With r²SCAN ΔSCF on r²SCAN+rVV10 geometries, we obtain for a Hf atom (in C7H11HfN; bonded to N and 5 C, and to 4 O of the surface) of the adsorbed product of the step O-H* + O-Hf(C5H5)(NMe2)2* → (O)2Hf(C5H5)(NMe2)* + HNMe2 (earlier: HfCp(NMe2)3 binds at O-H and loses NMe2 as HNMe2) on hydroxylated m-HfO2(-111) with terminal and bridging OH coverages of 2.3 and 2.3 nm⁻² (adsorbed at an areal density of 0.76/nm²) (remark: not checked against measurements; the product may have lower forms; less sure for a transition metal in a compound) a core-level Hf 4f7/2 binding-energy shift (relative to Hf bonded to 3 N and 5 C in gaseous HfCp(NMe2)3) of 0.39 eV, an initial-state part of the Hf 4f7/2 shift (relative to Hf bonded to 3 N and 5 C in gaseous HfCp(NMe2)3) of 1.19 eV and a final-state (screening) part of the Hf 4f7/2 shift (relative to Hf bonded to 3 N and 5 C in gaseous HfCp(NMe2)3) of -0.80 eV.
Calculations on a Hf atom (in Cl3Hf; bonded to 3 Cl, and to 2 O of the surface) of the adsorbed product of the step O-H* + HfCl4 → O-HfCl3* + HCl on α-quartz SiO2(0001) with 9.7 geminal silanols per nm² (coverage 0.70 per nm²) with r²SCAN ΔSCF on r²SCAN+rVV10 geometries (remark: not checked against measurements; the product may have lower forms; less sure for a transition metal in a compound) yield a core-level Hf 4f7/2 binding-energy shift (relative to Hf bonded to 4 Cl in gaseous HfCl4) of -1.14 eV, an initial-state part of the Hf 4f7/2 shift (relative to Hf bonded to 4 Cl in gaseous HfCl4) of -0.49 eV and a final-state (screening) part of the Hf 4f7/2 shift (relative to Hf bonded to 4 Cl in gaseous HfCl4) of -0.65 eV.